Simulation summary

formula & space group & theory & result \\
\hline
CsSnBr$_{3}$ & Imma, No. 74 & r2SCAN+rVV10 & theoretical minimum direct band gap 0.72 eV \\
Tl$_{2}$HfS$_{3}$ & P2$_{1}$/m, No. 11 & HSE06 & theoretical minimum direct band gap 1.69 eV \\
Rb4P21I & Cmcm & HSE06 & theoretical minimum direct band gap 1.99 eV \\
NO$_{3}$Br & P2$_{1}$, No. 4 & r2SCAN+rVV10 & theoretical minimum direct band gap 2.77 eV \\
KTlS$_{2}$ & I$\bar{4}$2d, No. 122 & HSE06 & theoretical minimum direct band gap 1.93 eV; D$_{calc}$ 4.15 g/cm3 \\
KBiO$_{2}$ & C2/c, No. 15 & HSE06 & theoretical minimum direct band gap 2.59 eV \\
Na2ZnSiS4 & Pc & PBEsol & theoretical minimum direct band gap 3.25 eV \\
KSn$_{2}$SbTe$_{4}$ & R$\bar{3}$m, No. 166 & HSE06 & theoretical minimum direct band gap 0.69 eV \\